HSE06 run on 2H-MoSe2, cadmium-for-molybdenum substitution finished: d_min(Cd–Se), q = 0 = 2.69 Å, off-center displacement of Cd (charge state 0) = 0.17 Å, d_min(Cd–Se), q = -1 = 2.69 Å, off-center displacement of Cd (charge state -1) = 0.09 Å, d_min(Cd–Se), q = -2 = 2.68 Å, off-center displacement of Cd (charge state -2) = 0.09 Å